Calculated properties

wurtzite zinc monoselenide (10-10), slab thickness = 13.8 Å by DFT (PBEsol) => IP 5.65 eV [measured: ZnSe (F-43m): ionisation energy 6.82 eV (vacuum-cleaved surface)]
4H-SnS2 (P63mc), sheet, 3 layers by PBEsol+D3(BJ) (remark: doubtful) => IP 6.29 eV [measured: SnS2 (P-3m1): ionisation energy 6.44 eV (single crystal, 300 K, slight surface contamination, possible band bending, XPS)]
InGa2Al2Sb5 (R3m), (11-20) surface, 8.8 Å film by DFT-LDA => IP 4.83 eV
Ga2Al2SbAs3 (R3m), (11-20) surface, 10.4 Å film by DFT (r2SCAN) => IP 5.14 eV